First-principles data

At the LDA level, the (100) face of InGaAlAs3 (Imm2) (slab thickness = 6.2 Å) (remark: doubtful: it includes the strain energy of another functional's geometry) shows a surface energy γ of 0.8 J/m2. At the AM05 level, the (110) face of Li3Ag (Fm-3m) (slab thickness = 11.3 Å) shows a surface energy γ of 0.7 J/m2. According to r2SCAN, the (0001) surface of SnO2 (P3221) (8.5 Å film) (remark: doubtful: it includes the strain energy of another functional's geometry) has a surface energy γ of 0.4 J/m2. According to PET-OMat-S (machine-learned potential), the (001) face of Ag2Ni3Sn2 (C2/m) (slab thickness = 15.2 Å) has a surface energy γ of 1.0 J/m2. At the rSCAN level, the (100) face of θ-aluminum oxide (slab thickness = 11.5 Å) (remark: doubtful: it includes the strain energy of another functional's geometry) shows a surface energy γ of 0.8 J/m2. As measured, Al2O3 (phase not stated) has a mean surface energy of 0.905 J/m² (face). At the PET-MAD-S 1.6 (machine-learned potential) level, the (001) face of Ta3V2C5 (Immm) (slab thickness = 15.3 Å) shows a surface energy γ of 3.7 J/m2. At the MACE-MPA-0 (machine-learned potential) level, the (111) face of fcc nickel (slab thickness = 10.2 Å) shows a surface energy γ of 2.6 J/m2. As measured, Ni (Fm-3m) has a mean surface energy of 2.28 J/m² (solid-vapor surface). According to LDA, the (0001) face of CoNi3 (P63/mmc) (slab thickness = 8.0 Å) (remark: doubtful: it includes the strain energy of another functional's geometry) has a surface energy γ of 2.8 J/m2. At the MACE-MPA-0 (machine-learned potential) level, the (010) face of Ru2PtNi (Cm) (slab thickness = 8.0 Å) shows a surface energy γ of 2.4 J/m2. According to LDA, the (110) face of VCoSi (F-43m) (slab thickness = 7.6 Å) (remark: doubtful: it includes the strain energy of another functional's geometry) has a surface energy γ of 3.1 J/m2. At the r2SCAN level, the (11-20) face of TiAs (titanium arsenide) (P63/mmc) (slab thickness = 7.2 Å) (remark: doubtful: it includes the strain energy of another functional's geometry) shows a surface energy γ of 1.5 J/m2. According to revPBE, the (10-10) surface of InSn (P63/mmc) (8.0 Å film) (remark: doubtful: it includes the strain energy of another functional's geometry) has a surface energy γ of 0.3 J/m2. According to LDA, the (001) face of Sc2InN3 (Immm) (slab thickness = 14.4 Å) (remark: doubtful: it includes the strain energy of another functional's geometry) has a surface energy γ of 3.0 J/m2. According to CHGNet 0.3.0 (machine-learned potential), the (010) face of HfPdSi (Pnma) (slab thickness = 5.8 Å) has a surface energy γ of 1.3 J/m2. According to PET-OMat-S (machine-learned potential), the (110) face of CuSn4 (Ccce) (slab thickness = 5.6 Å) has a surface energy γ of 0.3 J/m2. According to r2SCAN, the (11-20) surface of In2PAs (R3m) (6.4 Å film) (remark: doubtful: it includes the strain energy of another functional's geometry) has a surface energy γ of 0.7 J/m2. At the PBE level, the (10-10) surface of hcp Pt (P63/mmc) (9.6 Å film) shows a surface energy γ of 1.1 J/m2. As measured, Pt (Fm-3m) has a mean surface energy of 2.28 J/m² (polycrystal). According to PBE, the (11-20) face of In2BAs3 (P3m1) (slab thickness = 6.1 Å) has a surface energy γ of 0.1 J/m2. At the PBE level, the (010) face of InSe (indium monoselenide) (Pnnm) (slab thickness = 22.1 Å) (remark: doubtful: it includes the strain energy of another functional's geometry) shows a surface energy γ of 0.4 J/m2. According to WC, the (110) face of LaTaN2O (Fmmm) (slab thickness = 11.2 Å) (remark: doubtful: it includes the strain energy of another functional's geometry) has a surface energy γ of 1.4 J/m2. According to PET-OMAD-S (machine-learned potential), the (110) surface of NaBi (P4/mmm) (9.7 Å film) has a surface energy γ of 0.3 J/m2. According to PET-OMAD-S (machine-learned potential), the (11-20) face of InAlAsBi (R3m) (slab thickness = 11.2 Å) has a surface energy γ of 0.4 J/m2. According to PBE, the (11-20) face of ZnGeAs2 (zinc germanium arsenide) (R3m) (slab thickness = 4.0 Å) (remark: doubtful: it includes the strain energy of another functional's geometry) has a surface energy γ of 0.4 J/m2. At the rev-vdW-DF2 level, the (010) face of WMo2 (Fmmm) (slab thickness = 4.4 Å) (remark: doubtful: it includes the strain energy of another functional's geometry) shows a surface energy γ of 3.1 J/m2. According to PBEsol, the (101) face of Li2PdH4 (I4/mmm) (slab thickness = 7.4 Å) (remark: doubtful: it includes the strain energy of another functional's geometry) has a surface energy γ of 0.3 J/m2. At the PBE level, the (11-20) surface of PdPtSbSn (P3m1) (6.2 Å film) (remark: doubtful: it includes the strain energy of another functional's geometry) shows a surface energy γ of 0.9 J/m2. At the PBEsol level, the (110) face of bcc iron (slab thickness = 11.9 Å) shows a surface energy γ of 2.9 J/m2. Measurements on Fe (bcc, Im-3m) find a mean surface energy of 2.1 J/m². At the BLYP level, the (111) face of bcc molybdenum (slab thickness = 6.3 Å) (remark: doubtful: it includes the strain energy of another functional's geometry) shows a surface energy γ of 2.5 J/m2. As measured, Mo (Im-3m) has a mean surface energy of 1.96 J/m² (solid at melting point). According to PET-OMat-S (machine-learned potential), the (010) surface of CoWP (Pnma) (3.8 Å film) has a surface energy γ of 2.3 J/m2. At the PBE level, the (100) face of Ti2PtPdSi2 (Pmn21) (slab thickness = 7.6 Å) shows a surface energy γ of 2.2 J/m2. At the PBEsol level, the (100) face of MnZnF2Cl2 (Cmmm) (slab thickness = 10.2 Å) shows a surface energy γ of 0.2 J/m2. At the LDA (VWN) level, the (111) surface of L12 FePd3 (Pm-3m) (9.0 Å film) (remark: doubtful: it includes the strain energy of another functional's geometry) shows a surface energy γ of 1.9 J/m2.